{"compound": "monoclinic In₄Ga₂P₃Sb₃", "space_group": "Cm, No. 8", "system": "(001)-plane biaxial strain: +1.6%, cell clamped out of plane", "method": "DFT-PBEsol", "mean nearest-neighbour (NN) spacing [Å]": 2.556, "minimum first-shell distance around Ga [Å]": 2.412, "first-shell Ga bond distance (max.) [Å]": 2.694}
{"compound": "rhombohedral cadmium dichloride", "space_group": "R3̄m, No. 166", "system": "lattice parameters set to CdBr₂ values", "method": "PBE+D3(BJ)", "mean nearest-neighbour (NN) spacing [Å]": 2.695, "avg. NN distance at the Cl site (3 neighbors) [Å]": 2.695}
{"compound": "W2V2SeTe7", "space_group": "Pm", "system": "on the lattice of W2Mo2SeTe7", "method": "rev-vdW-DF2", "mean nearest-neighbour (NN) spacing [Å]": 2.677, "avg. NN distance at the V site (8 neighbors) [Å]": 2.735}
{"compound": "PtNi4", "space_group": "R-3m", "system": "+2% biaxial strain in the (0001) plane, other dimensions held", "method": "DFT-PBE", "mean nearest-neighbour (NN) spacing [Å]": 2.524, "minimum first-shell distance around Pt [Å]": 2.666, "first-shell Pt bond distance (max.) [Å]": 2.682}
{"compound": "rhombohedral GeBiSbTe₄", "space_group": "R3̄m, No. 166", "system": "uniaxially strained by +2% along [11̄00], zero transverse strain", "method": "rVV10", "mean nearest-neighbour (NN) spacing [Å]": 3.078, "minimum first-shell distance around Te [Å]": 3.062, "first-shell Te bond distance (max.) [Å]": 3.341}
{"compound": "HfZrNb2O8", "space_group": "Amm2", "system": "+2% biaxial strain in the (001) plane, other dimensions held", "method": "DFT-r2SCAN", "mean nearest-neighbour (NN) spacing [Å]": 2.063, "minimum first-shell distance around Hf [Å]": 2.063, "first-shell Hf bond distance (max.) [Å]": 2.429}
{"compound": "trigonal Cd₇ZnS₈", "space_group": "P3m1, No. 156", "system": "(112̄0)-plane biaxial strain: +1.6%, cell clamped out of plane", "method": "DFT-PBEsol", "mean nearest-neighbour (NN) spacing [Å]": 2.504, "minimum first-shell distance around S [Å]": 2.347, "first-shell S bond distance (max.) [Å]": 2.555}
{"compound": "CrZrCN", "space_group": "P4/mmm", "system": "on the lattice of VZrCN", "method": "DFT-PBEsol", "mean nearest-neighbour (NN) spacing [Å]": 2.155, "avg. NN distance at the Cr site (6 neighbors) [Å]": 2.202}
{"compound": "monoclinic FeCoPtNi", "space_group": "Pm, No. 6", "system": "uniaxially strained by -2.25% along [100], zero transverse strain", "method": "DFT-PBEsol", "mean nearest-neighbour (NN) spacing [Å]": 2.458, "minimum first-shell distance around Co [Å]": 2.430, "first-shell Co bond distance (max.) [Å]": 2.882}
{"compound": "rhombohedral PbZn₄SeTe₄", "space_group": "R3m, No. 160", "system": "lattice parameters set to PbCd₄SeTe₄ values", "method": "DFT-PBEsol", "mean nearest-neighbour (NN) spacing [Å]": 2.754, "avg. NN distance at the Zn site (4 neighbors) [Å]": 2.744}
{"compound": "SrFeCO2", "space_group": "P4/mmm", "system": "+1.5% uniaxial strain along [001], other dimensions held", "method": "DFT-PBE", "mean nearest-neighbour (NN) spacing [Å]": 2.099, "minimum first-shell distance around Sr [Å]": 2.743, "first-shell Sr bond distance (max.) [Å]": 2.862}
{"compound": "trigonal RuCoNiSi₆", "space_group": "P3m1, No. 156", "system": "[0001], [11̄00] shear strain component = +2.25%", "method": "DFT-PBEsol", "mean nearest-neighbour (NN) spacing [Å]": 2.310, "minimum first-shell distance around Co [Å]": 2.259, "first-shell Co bond distance (max.) [Å]": 2.346}
{"compound": "monoclinic Hf₂S₂SeTe", "space_group": "Cm, No. 8", "system": "[010], [100] shear strain component = +2.25%", "method": "r2SCAN+D3(BJ)", "remark": "doubtful: the cells may differ in a second way, such as a distortion that only some of them made, so their differences needn't come from the stated change", "mean nearest-neighbour (NN) spacing [Å]": 2.603, "minimum first-shell distance around Te [Å]": 2.809, "first-shell Te bond distance (max.) [Å]": 2.898}
{"compound": "monoclinic Ti₄STe₇", "space_group": "Pm, No. 6", "system": "lattice parameters set to Mo₄STe₇ values", "method": "rev-vdW-DF2", "mean nearest-neighbour (NN) spacing [Å]": 2.657, "avg. NN distance at the Ti site (6 neighbors) [Å]": 2.715}
{"compound": "SnSi5Ge6", "space_group": "Pmm2", "system": "+1.5% uniaxial strain along [010], other dimensions held", "method": "DFT-PBEsol", "mean nearest-neighbour (NN) spacing [Å]": 2.433, "minimum first-shell distance around Ge [Å]": 2.409, "first-shell Ge bond distance (max.) [Å]": 2.630}
{"compound": "CdZnF4", "system": "sheet", "method": "DFT-PBE", "mean nearest-neighbour (NN) spacing [Å]": 2.110, "thickness t measured between outermost atomic centres [Å]": 2.020, "lattice parameter along the a axis [Å]": 3.339, "lattice constant b [Å]": 5.828, "avg. NN distance at the F site (3 neighbors) [Å]": 2.179}